| formula | space group | theory | Poisson's ratio (Hill average) | longitudinal speed of sound in a polycrystal [km/s] | transverse speed of sound in a polycrystal [km/s] | elastic Debye temperature [K] |
|---|---|---|---|---|---|---|
| cubic Cu$_3$GeN | Pm$\bar{3}$m, No. 221 | DFT (PBEsol) | 0.421 | 4.835 | 1.781 | 261.3 |
| Y3AlN | Pm-3m | HSE06 hybrid DFT | 0.189 | 6.371 | 3.943 | 465.1 |